First-principles data

Within r²SCAN, Nb2PtGa3 [P63/mmc] is found to have a density of states within about 0.4 eV of the Fermi level of 0.362 states/eV per atom.
Within PBEsol, a Cl_Se center (next to 1 In and 3 Zn) in Zn3InAlSe6 [R3] (1 in 18) (remark: doubtful) is found to have a net spin moment of the cell of 0.250 μB and a largest spin moment on one atom of 0.063 μB.